First-principles data

When SrAl2B2O7 (space group R32) is calculated with LDA (remark: doubtful: it includes the strain energy of another functional's geometry), the formation enthalpy is -3.1 eV/atom.

We ran HSEsol on YSc3In2N6 (yttrium scandium indium nitride) (space group P3m1, no. 156) and found that its calculated E_gap is 1.4 eV.